We ran r²SCAN on ordered In0.5Ga0.5Bi (space group C2/m, No. 12) ((001)-plane biaxial strain: +0.8%) and found that its density of states within about 0.2 eV of the Fermi level is 0.337 states/eV per atom, its energy relative to the unstrained cell is 1.010 meV/atom and its mean in-plane stress, positive in tension is 0.648 GPa.

When MnFe8Ru3Pd4 (space group P4mm) is calculated with MACE-MPA-0 (machine-learned potential), the shear modulus (Hill average) is 78.04 GPa, the Young's modulus (Hill average) is 199.8 GPa, the elastic constant C11 is 268.3 GPa, the elastic constant C12 is 41.27 GPa, the elastic constant C13 is 131.8 GPa and the elastic constant C33 is 223.5 GPa.

When MnB4 (space group Pnnm, No. 58) (uniaxial [001] strain of +1.5%) is calculated with r²SCAN, the net moment is 0.14 μB/atom.

When Lu4FeMg3 (space group P4/mmm) (on the lattice of Lu4FeZn3) is calculated with GGA-PBEsol, the density of states within about 0.2 eV of the Fermi level is 0.789 states/eV per atom, the shear modulus (Hill average) is 39.47 GPa, the Young's modulus (Hill average) is 104.2 GPa, the elastic constant C11 is 136.0 GPa, the elastic constant C12 is 76.26 GPa and the elastic constant C13 is 84.75 GPa.

We ran HSE on Sr2LaNbO6 (space group C2/m, No. 12) (same cell size and shape as Ba2LaNbO6) and found that its calculated smallest direct gap is 4.685 eV.

When NiTa2Se6 (space group C2/m) (at 2 GPa) is calculated with optPBE-vdW, the density of states within about 0.2 eV of the Fermi level is 0.202 states/eV per atom.

We ran GGA-PBEsol on CaLaAlS4 (space group P2_1/m, No. 11) and found that its energy of formation is -1.78 eV/atom.

We ran r²SCAN on K4Au4SnGe (space group C2) and found that its mean distance from the Ge site to its 4 nearest neighbours is 2.608 Å.

We ran SCAN on wurtzite InSb (space group P6_3mc, No. 186) (uniaxial [0001] strain of -1.2%) and found that its calculated band gap is 0.00 eV. Experimentally, unstrained InSb (zincblende, F-43m) has a band gap of 0.18 eV (298 K).

When C5H5N3O (space group P-1, No. 2) is calculated with rVV10 (remark: without LO-TO splitting), the top optical phonon is 3460 cm-1.

When OsInO4 (space group P2_1/c, No. 14) is calculated with vdW-DF-cx, the net moment is 0.05 μB/atom.

We ran r²SCAN on Ti2RuNi2Ag5 (space group P4/mmm, No. 123) and found that its volume is 15.4 Å³/atom.

We ran r2SCAN+D3(BJ) on Ti5S4Se6 (space group C2/m) (on the lattice of Hf5S4Se6) and found that its calculated band gap is 0.33 eV.

We ran r²SCAN on WCrPt2 (space group Cmmm, No. 65) (remark: not the ground state) and found that its bulk modulus is 233 GPa.

We ran r²SCAN on ordered Mg0.5Zn1.5PbTe3 (space group P3m1, No. 156) and found that its mean electron mass is 0.49 m_e.

We ran LDA on Nb2Ti2BiSb (space group I4mm, No. 107) (same cell size and shape as Zr2Ti2BiSb) and found that its calculated band gap is 0.00 eV.